{"compound": "Cr5SiB2 (102) surface", "space_group": "I4/mcm, #140", "method": "r²SCAN", "workfunction [eV]": 4.54}